* GeSi3 (space group P-4m2), Na on Ge's site, an ordered alloy: r2SCAN (remark: may be far off, from a poor partition) Bader charge of the Na atom (defect charge +1) 0.79 e, Bader charge of the Na atom (defect charge 0) 0.80 e
* 2H-WSe$_{2}$, Na-for-W substitution: r²SCAN+rVV10 Bader charge of the Na atom (defect charge 0) 0.80 e
* monoclinic As$_{2}$Se$_{3}$, Na-for-As substitution, Wyckoff position 4e, coordinated by 3 Se at 2.42 Å on average: r²SCAN+rVV10 Bader charge of the Na atom (defect charge +2) 0.86 e, Bader charge of the Na atom (defect charge +1) 0.86 e, Bader charge of the Na atom (defect charge 0) 0.86 e, Bader charge of the Na atom (defect charge -2) 0.85 e